Calculated properties

Crystal	Space group	System	Functional	Result	observed
Hf₈Al₃Ge	P422	In dopant on an Al site (site 2 of 3), site fraction 1/6	PBEsol	cell length a 6.698 Å; unit-cell parameter c 5.276 Å; average of the 10 shortest interatomic distances from the doping site 2.862 Å; relative variation of the volume per atom 1.336 %	-
tetragonal tin monoxide	-	isolated sheet, 1 ML	PBE+D3(BJ)	E_vac − E_CBM 2.4 eV	SnO (P4/nmm): electron affinity 3.8 eV (printed film about 4 nm thick, UPS)
AlB₂N₃ (010) surface	Cm	t_film = 7.9 Å	PBE	E_vac − E_CBM 2.7 eV	-
RhCo3Ni	Imm2	-	PBEsol	Ni–neighbour distance averaged over the 12 closest atoms 2.523 Å	-